{"compound": "TiZn₂Sb", "space_group": "I-4m2, no. 119", "system": "on the lattice of ZrZn2Sb", "method": "PBEsol+SOC", "DOS within ~0.2 eV of EF [states/eV per atom]": 0.535, "Fermi-surface average of vF [10⁵ m/s]": 3.684}
{"compound": "Ca₄Cu₃AuGa₂", "space_group": "Cm, no. 8", "system": "-1% biaxial strain in the (001) plane", "method": "PBEsol", "DOS within ~0.2 eV of EF [states/eV per atom]": 0.517, "ΔE vs. the undeformed cell [meV/atom]": 1.511, "mean in-plane stress σ∥ (positive = tensile) [GPa]": -1.237}
{"compound": "rock-salt InAs", "space_group": "Fm-3m", "method": "GAM", "DOS within ~0.2 eV of EF [states/eV per atom]": 0.706, "Fermi-surface average of vF [10⁵ m/s]": 6.964, "directionally averaged bare plasma frequency [eV]": 6.450, "orientationally averaged ρλ figure of merit [10⁻¹⁶ Ω m²]": 9.718}
{"compound": "HfWO4", "space_group": "Cmmm", "method": "r²SCAN", "DOS within ~0.2 eV of EF [states/eV per atom]": 0.734}
{"compound": "ordered W₀.₇₅Mo₀.₂₅C", "space_group": "Cmm2, no. 35", "method": "rVV10", "DOS within ~0.2 eV of EF [states/eV per atom]": 0.172}
{"compound": "CoCu₂Sn₂", "space_group": "P-6m2, no. 187", "method": "HSE06", "DOS within ~0.2 eV of EF [states/eV per atom]": 0.315}
{"compound": "Ti₄N₃", "space_group": "Cmmm, no. 65", "method": "vdW-DF2", "DOS within ~0.2 eV of EF [states/eV per atom]": 0.606}
{"compound": "TaNb₂W₂V", "space_group": "Cmmm, no. 65", "method": "r²SCAN", "DOS within ~0.2 eV of EF [states/eV per atom]": 1.024, "directionally averaged bare plasma frequency [eV]": 7.224, "orientationally averaged ρλ figure of merit [10⁻¹⁶ Ω m²]": 5.957}
{"compound": "ordered Sn₀.₁₂₅Si₀.₃₇₅Ge₀.₅", "space_group": "P3m1, no. 156", "system": "at 1 GPa", "method": "rSCAN", "DOS within ~0.2 eV of EF [states/eV per atom]": 0.075}
{"compound": "MoAgNi₂", "space_group": "Pmm2, no. 25", "method": "mTASK", "DOS within ~0.2 eV of EF [states/eV per atom]": 0.965, "Fermi-surface average of vF [10⁵ m/s]": 2.834}
{"compound": "Ti2ZrVGe2", "space_group": "P-4m2", "system": "-1.5% biaxial strain in the (001) plane", "method": "LDA", "DOS within ~0.2 eV of EF [states/eV per atom]": 0.805}
{"compound": "Ta₃VC₂Si₂", "space_group": "Pm, no. 6", "method": "HSEsol+SOC", "DOS within ~0.2 eV of EF [states/eV per atom]": 0.368}
{"compound": "ScNbCo₄", "space_group": "F-43m, no. 216", "system": "+2% biaxial strain in the (110) plane", "method": "HSE06", "DOS within ~0.2 eV of EF [states/eV per atom]": 0.652, "ΔE vs. the undeformed cell [meV/atom]": 8.978, "mean in-plane stress σ∥ (positive = tensile) [GPa]": 5.671}
{"compound": "RhAsO₄", "space_group": "Cmmm, no. 65", "system": "on the lattice of RhSbO4", "method": "PBEsol", "DOS within ~0.2 eV of EF [states/eV per atom]": 0.410, "directionally averaged bare plasma frequency [eV]": 2.320, "orientationally averaged ρλ figure of merit [10⁻¹⁶ Ω m²]": 23.24}
{"compound": "BaMg₄GeSi₂", "space_group": "P4/mmm, no. 123", "method": "optB88-vdW", "DOS within ~0.2 eV of EF [states/eV per atom]": 0.128}
{"compound": "V₆GaSb", "space_group": "Pm-3, no. 200", "method": "r²SCAN+SOC", "DOS within ~0.2 eV of EF [states/eV per atom]": 1.473}